Simulation summary

WSSe (Cm); PBE (remark: doubtful: it includes the strain energy of another functional's geometry); ΔE_f: -0.67 eV atom⁻¹
intermetallic IrCu5Al4(010) slab (C2/m), 4.0 Å thick film; PET-OMat-S (machine-learned potential); γ_surf: 1.34 J/m2